Simulation summary

DFT-LDA predicts that Sb₂S₃ (space group R-3m) ((0001) in-plane biaxial strain of +1.5%) has a calculated band gap of 0.00 eV. In experiments on unstrained Sb2S3 (stibnite, Pnma), the band gap is 1.72 eV. PBEsol+U predicts that the magnesium manganese oxide Mg₄MnO₅ (space group R-3m) (-1.6% strain applied along the [0001] axis) has a calculated band gap of 2.52 eV.